With r²SCAN, we obtain for Y3Co3Ga8 [Immm] a net magnetic moment μ of 0.00 μB/atom. With r2SCAN+rVV10, we obtain for Ba3RhN3 [P63/m] a net magnetic moment μ of 0.17 μB/atom. With r²SCAN, we obtain for ThFe2B6 [Immm] a net magnetic moment μ of 0.38 μB/atom. With r²SCAN, we obtain for Li9Y [R-3m] a net magnetic moment μ of 0.00 μB/atom. Calculations on Sr2CdAs2 [Cmc21] with r2SCAN+rVV10 yield a net magnetic moment μ of 0.00 μB/atom. With GGA-PBE, we obtain for CaYAu2 [Fm-3m] a net magnetic moment μ of 0.00 μB/atom. With r²SCAN, we obtain for YIn2 [Cmmm] a net magnetic moment μ of 0.00 μB/atom. Calculations on LiCu5Be(BF4)F12 [P-1] with r2SCAN+rVV10 yield a net magnetic moment μ of 0.00 μB/atom.